ωB97M-V/SMD//B3LYP-D4 with no outer waters gives the aqueous [MoO₃(C₃H₄O₃)]²⁻ ion (distorted trigonal bipyramidal, singlet, ligand bound by 1 alcohol O and 1 carboxyl O; ligand, in any protonation state: L-lactate) a Wiberg bond order from Mo to the ligand's alcohol O of 0.63, a ligand carboxyl O–Mo Wiberg bond order of 0.22, a lowest molybdenum–oxido Wiberg bond order of 1.44 and a Mo–O(oxo) Wiberg bond order (max.) of 1.48. ωB97M-V/SMD//B3LYP-D4 with no outer waters predicts that [MoO₂(C₄H₄O₅)(H₂O)₂]⁰(aq) (distorted octahedral, singlet, ligand bound by 1 alcohol O and 1 carboxyl O, protonated at carboxyl O; ligand, in any protonation state: L-malate) has a Wiberg bond order from Mo to the ligand's alcohol O of 0.82, a ligand carboxyl O–Mo Wiberg bond order of 0.34, a molybdenum–oxo Wiberg bond order (WBO) of 1.75, a minimum molybdenum–water Wiberg bond index of 0.19 and a greatest Mo–O_w Wiberg index among the water ligands of 0.33. ωB97M-V/SMD//B3LYP-D4 with no outer waters gives the aqueous [MoO₂(C₆H₅O₇)(OH)]²⁻ ion (distorted octahedral, singlet, ligand bound by 1 alcohol O and 2 carboxyl O, protonated at carboxyl O; ligand, in any protonation state: citrate) a Wiberg bond order from Mo to the ligand's alcohol O of 0.69, a lowest Mo–O(carboxyl) Wiberg bond index of 0.22, a largest Wiberg index of the Mo–O bonds to carboxyl donor atoms of 0.25, a lowest molybdenum–oxido Wiberg bond order of 1.64, a Mo–O(oxo) Wiberg bond order (max.) of 1.66 and a Wiberg bond order of the Mo–hydroxide bond of 0.74.